DFT results

Compound, Symmetry, Case, Theory, Result
TiRhAs, No. 216, -1% uniaxial strain along [111], LAK, energy relative to the unstrained structure 0.938 meV per atom; uniaxial stress σ (positive in tension) -1.730 GPa
TaNiSi, No. 216, +1% biaxial strain in the (001) plane, r²SCAN, mass per unit volume 9.867 g/cm³; mean nearest-neighbor separation 2.446 Å; min. Ni–1NN distance 2.446 Å; longest Ni–neighbour distance in the first coordination sphere 2.446 Å; lattice strain Δd/d0 of the (001) planes -0.978 %
Cl3F, No. 36, -, r2SCAN+D4, E_form -0.3 eV atom⁻¹
SrTiN2, No. 129, -, PET-OMat-S (machine-learned potential), lowest zone-centre optic mode frequency (negative when imaginary) 109.5 cm^-1; mean phonon thermal conductivity κph at a temperature of 300 K 7.740 W m⁻¹ K⁻¹; κL perpendicular to c at 300 K 8.393 W m⁻¹ K⁻¹; lattice thermal conductivity κL along c at 300 K 6.435 W m⁻¹ K⁻¹; mean κ_lat of the monoisotopic crystal at T = 300 K 7.783 W m⁻¹ K⁻¹
Ga2AlN2As, No. 156, at 6 GPa, WC, atomic volume 14 Å³ per atom
WGe2, No. 139, +0.75% uniaxial strain along [100], PET-OMAD-S (machine-learned potential), lowest zone-centre optic mode frequency (negative when imaginary) 164.3 cm^-1
Cs2SrF4, No. 139, -, HISS+SOC, atomic volume 24 Å³ per atom
CdSnN2, No. 166, -, AM05, theoretical band gap Eg 0.0 eV
C2MgN2S2, No. 14, -, HSE06+D3(BJ), atomic volume 17 Å³ per atom
GaAlO3, No. 11, -, HSE, E_form -2.5 eV atom⁻¹
CsKSe, No. 216, -, r²SCAN, atomic volume 45 Å³ per atom
CoNiCuAl3, No. 156, "+1.6% biaxial strain in the (11-20) plane, other dimensions held", r²SCAN, mean nearest-neighbor separation 2.481 Å; min. Co–1NN distance 2.496 Å; longest Co–neighbour distance in the first coordination sphere 2.906 Å